Computed values

compound & symmetry & case & method & remark & formation energy [eV] \\
\hline
SnSiGe2 & Pm & neutral Ge vacancy (site 1 of 6), 24-atom cell, from the pure elements & GGA-PBEsol & doubtful: it includes the strain energy of another functional's geometry & 0.76 \\
LiPtAl2 & Fm-3m & neutral Al vacancy, 32-atom cell, from the pure elements & revTPSS & doubtful: it includes the strain energy of another functional's geometry & 1.92 \\
Ga$_{4}$AlPAs$_{4}$ & Cm & neutral phosphorus antisite on the arsenic site (P$_{\mathrm{As}}$) (site 4 of 4), 30-atom cell, from the pure elements & revPBE+D3(BJ) & doubtful: it includes the strain energy of another functional's geometry & -0.17 \\
Mo4SSeTe6 & - & neutral Te-on-Mo antisite (next to 2 Mo, 1 Se and 5 Te) in a sheet, 24-atom cell, from the pure elements & PET-OMat-S (machine-learned potential) & - & 2.87 \\
HfSi$_{3}$O$_{8}$ & C2/m & neutral hafnium antisite on the silicon site (Hf$_{\mathrm{Si}}$) (site 1 of 2), 24-atom cell, from the pure elements & MACE-MPA-0 (machine-learned potential) & - & -1.19 \\
K$_{2}$MnPI & Ima2 & neutral interstitial potassium (K$_{\mathrm{i}}$), 30-atom cell, from the pure elements & GGA-PBE & not the ground state & -0.02 \\
InGaAlN3 & P3m1 & neutral H interstitial, 24-atom cell, from the pure elements & PBE+D3(BJ) & doubtful: it includes the strain energy of another functional's geometry & 1.88 \\
NiAs-type RhTe & - & neutral nitrogen interstitial defect (N$_{\mathrm{i}}$), 32-atom cell, Rh-rich & GGA-PBE & doubtful: it includes the strain energy of another functional's geometry & 3.66 \\
Si$_{4}$C$_{3}$Ge & P$\bar{4}$3m & neutral interstitial silicon (Si$_{\mathrm{i}}$), 64-atom cell, from the pure elements & PET-MAD-S 1.6 (machine-learned potential) & - & 3.54 \\
Ti4PtNi3Si4 & Pm & neutral Ni vacancy (site 1 of 3), 24-atom cell, from the pure elements & r²SCAN & - & 2.48 \\
CSi$_{4}$ & C2/m & neutral vacancy on the silicon sublattice (V$_{\mathrm{Si}}$) (site 2 of 4), 30-atom cell, Si-rich & r²SCAN & - & 1.22 \\
MoWSe$_{4}$ & P$\bar{6}$m2 & neutral hydrogen interstitial defect (H$_{\mathrm{i}}$), 24-atom cell, from the pure elements & PET-OMat-S+D3(BJ) (machine-learned potential) & - & 0.39 \\
Ga$_{2}$PAs & Cm & neutral vacancy on the phosphorus sublattice (V$_{\mathrm{P}}$), under -0.75% of biaxial strain in the (11-20) plane ({110} on the underlying cubic axes), 36-atom cell, from the pure elements & PW91 & doubtful: it includes the strain energy of another functional's geometry & 2.72 \\
NbWMo$_{2}$S$_{8}$ & Pmm2 & neutral interstitial tungsten (W$_{\mathrm{i}}$), 24-atom cell, from the pure elements & revTPSS & doubtful: it includes the strain energy of another functional's geometry & 1.47 \\
InAlSbAs & P3m1 & neutral vacancy on the indium sublattice (V$_{\mathrm{In}}$) (next to 4 Sb), 36-atom cell, from the pure elements & r²SCAN & doubtful & 1.58 \\
Pt$_{3}$SSe$_{3}$Te$_{2}$ & P3m1 & neutral vacancy on the platinum sublattice (V$_{\mathrm{Pt}}$) (next to 6 Se), 36-atom cell, from the pure elements & PBE+D3(BJ) & - & 2.77 \\
Ag$_{2}$InGaSe$_{4}$ & I$\bar{4}$ & neutral indium antisite on the silver site (In$_{\mathrm{Ag}}$) (site 2 of 2), 32-atom cell, from the pure elements & r²SCAN & doubtful: it includes the strain energy of another functional's geometry & 1.43 \\
SrAl$_{2}$B$_{2}$O$_{7}$ & R32 & neutral vacancy on the oxygen sublattice (V$_{\mathrm{O}}$) (2-fold site), 36-atom cell, from the pure elements & MACE-MPA-0 (machine-learned potential) & - & 6.06 \\
CsKO & F-43m & neutral K-on-Cs antisite, 48-atom cell, from the pure elements & AM05 & doubtful: it includes the strain energy of another functional's geometry & -0.40 \\
GeAsSe & - & neutral germanium antisite on the arsenic site (Ge$_{\mathrm{As}}$) in a sheet, 24-atom cell, from the pure elements & GGA-PBE & - & 0.98 \\
Fe$_{3}$CoF$_{8}$ & Cmmm & neutral hydrogen interstitial defect (H$_{\mathrm{i}}$), 24-atom cell, from the pure elements & GGA-PBEsol & - & 1.51 \\
TaNb$_{3}$Sb$_{4}$ & Pmm2 & neutral vacancy on the antimony sublattice (V$_{\mathrm{Sb}}$) (site 4 of 4), 32-atom cell, from the pure elements & MACE-MPA-0 (machine-learned potential) & - & 2.83 \\
Sr$_{2}$Pb$_{2}$O$_{3}$S & Fmm2 & neutral vacancy on the oxygen sublattice (V$_{\mathrm{O}}$) (site 1 of 2), 32-atom cell, from the pure elements & rev-vdW-DF2 & - & 3.65 \\
HfZr$_{3}$O$_{8}$ & P$\bar{4}$m2 & neutral vacancy on the zirconium sublattice (V$_{\mathrm{Zr}}$) (site 1 of 2), 48-atom cell, from the pure elements & PET-OMat-S (machine-learned potential) & - & 16.05 \\